tetragonal (P42/nmc) Hf0.5Zr0.5O2 with Al on 6.25% of the cation sites and H on 3.12% of the anion sites, stress-free, one quasi-random Hf15Zr15Al2O62H2 cell by r2SCAN+rVV10 (remark: the tetragonal cell is distorted, and is tetragonal only on average) → effective coordination number around O 3.1, mean bond distance of O to its bonded neighbours 2.103 Å, effective coordination number around H 3.0, mean bond distance of H to its bonded neighbours 2.134 Å
antipolar Pbca phase of Hf0.5Zr0.5O2 with 6.25% cation-site Y and 3.12% anion-site H substitution, cell and ions relaxed to zero stress, single Hf15Zr15Y2O62H2 SQS cell by r2SCAN+rVV10 → effective coordination number around O 3.4, mean bond distance of O to its bonded neighbours 2.142 Å, effective coordination number around H 3.0, mean bond distance of H to its bonded neighbours 2.158 Å
non-polar orthorhombic (Pbcn) Hf0.5Zr0.5O2 with Ti on 12.5% of the cation sites, clamped to the polar phase's (001) plane at 0% biaxial strain, in its own lowest orientation, one quasi-random Hf14Zr14Ti4O64 cell by r2SCAN+rVV10 → effective coordination number around O 2.9, mean bond distance of O to its bonded neighbours 2.079 Å
Ge-substituted Hf0.75Zr0.25O2 (monoclinic, P21/c) with a Ge cation fraction of 6.25%, cell and ions relaxed to zero stress, single Hf23Zr7Ge2O64 SQS cell by r2SCAN+rVV10 → effective coordination number around O 3.3, mean bond distance of O to its bonded neighbours 2.108 Å
orthorhombic antipolar HfO2 (space group No. 61, Pbca) containing lanthanum on 6.25% and niobium on 6.25% of its cation sites, epitaxially strained to the (001) plane of the polar phase at +2% biaxial strain, in its own lowest-energy orientation, single Hf28La2Nb2O64 SQS by r2SCAN+rVV10 → effective coordination number around O 3.3, mean bond distance of O to its bonded neighbours 2.146 Å
polar orthorhombic (Pca21) ZrO2 with La on 6.25% of the cation sites and Nb on 6.25% of the cation sites, clamped to the polar phase's (001) plane at -2% biaxial strain, in its own lowest orientation, one quasi-random Zr28La2Nb2O64 cell by r2SCAN+rVV10 → effective coordination number around O 3.3, mean bond distance of O to its bonded neighbours 2.140 Å
antipolar orthorhombic (Pbca) HfO2 with Sc on 6.25% of the cation sites and V on 6.25% of the cation sites, stress-free, one quasi-random Hf28Sc2V2O64 cell by r2SCAN+rVV10 → effective coordination number around O 3.4, mean bond distance of O to its bonded neighbours 2.108 Å
(Y, Ti)-codoped Pbcn HfO2 with 12.5% Y and 6.25% Ti on the cation sublattice and 3.12% compensating vacancies on the O sublattice, cell and ions relaxed to zero stress, single Hf26Y4Ti2O62 SQS cell by r2SCAN+rVV10 → effective coordination number around O 2.8, mean bond distance of O to its bonded neighbours 2.074 Å